Calculated properties

Formula, Space group, Case, Method, Result
(100) InCo2Hf2 surface, "P4/mbm, No. 127", 7.1 Å thick film, HSEsol, work function Φ 3.70 eV
ZrHfS2Te2, -, "neutral S vacancy in a sheet, 36-atom cell, chemical potentials of the pure elements", PBEsol, energy of formation 2.99 eV